## disilicon dinitride oxide, recoil event initiated on the silicon sublattice, sinoite structure (c < b < a), 3 N and 1 O neighbours, 200-atom cell, 0 K, knock-on about 3° from [-100], 15° from a bonded-neighbour direction, line of flight 0.2 Å from the Si atom 3.1 Å ahead, one 27.1 eV recoil event
r2SCAN molecular dynamics results
time of maximum potential energy: 47.1 fs
recoil atom displacement at peak potential energy: 1.12 Å
shortest N-N interatomic distance in the supercell during the trajectory: 2.44 Å
minimum N–O distance reached in the cell: 1.68 Å
minimum N–Si distance reached in the cell: 1.50 Å
shortest O-O interatomic distance in the supercell during the trajectory: 2.33 Å